Simulation summary

tetragonal TiNi<sub>2</sub>Al<sub>5</sub> (I4/mmm), neutral C interstitial, 32 atoms per supercell, pure elements as reference; HSE06 (remark: doubtful: it includes the strain energy of another functional's geometry); formation energy: 0.7 eV